DFT results

| Formula | Case | Functional | Remark | Ionization potential [eV] |
|---|---|---|---|---|
| InS | sheet, -1.5% uniaxial strain in its plane, at right angles to a shortest lattice vector | TPSS | - | 6.49 |
| Pt2TiS2Se4 | sheet, uniaxial strain ε_xx = +1%, x ∥ shortest lattice vector | PBEsol | doubtful | 5.54 |
| ordered InSe0.5S0.5 | sheet | SCAN | doubtful | 6.51 |
| GaS | sheet, +0.75% uniaxial strain in its plane, at right angles to a shortest lattice vector | PBEsol | - | 6.23 |
| ordered Cd0.25Zn0.75O | sheet | RPBE | doubtful | 4.97 |
| BiSb3S3Te3 | sheet, biaxial strain ε_∥ = +3% | PBE | doubtful | 5.13 |
| CoBr2 | sheet, -1.5% biaxial strain in its plane | HSE06 | - | 6.89 |
| AlTe | sheet | HSE06@PBE | - | 5.15 |
| ordered ZrS0.5Se1.5 | sheet | r2SCAN | - | 6.17 |
| WS2 | sheet, biaxial strain ε_∥ = +0.75% | revPBE | - | 5.47 |
| MgO | sheet | PBE+D3 | - | 5.02 |
| ordered MoS1.5Se0.5 | sheet | BLYP | doubtful | 5.74 |
| SnO | sheet | PBE | - | 5.36 |
| ordered Sn0.5Ge0.5Se2 | sheet | PBEsol | - | 5.73 |
| WTe2 | sheet | LDA | - | 4.98 |
| WSe2 | sheet | PBEsol | - | 5.14 |
| CdF2 | sheet | PBE | - | 8.78 |
| ZnCaCl4 | sheet, lattice parameters set to CaCdCl4 values | HSE06@PBE | - | 8.80 |
| TiHfS2Se2 | sheet, uniaxial strain ε_xx = +1%, x ∥ shortest lattice vector | PW91 | - | 5.66 |
| GeSb2Se2Te2 | sheet | PBE+rVV10L | doubtful | 5.63 |
| Ga2In4Se5S | sheet, biaxial strain ε_∥ = +1.5% | PBEsol | doubtful | 5.92 |
| VReS4 | sheet, +1.5% uniaxial strain along a shortest lattice vector | optB88-vdW | - | 5.63 |
| ordered Hf0.5Zr0.5S2 | sheet, biaxial strain ε_∥ = -1.5% | PW91 | - | 6.38 |
| BiSnSbTe4 | sheet | PBEsol | - | 5.00 |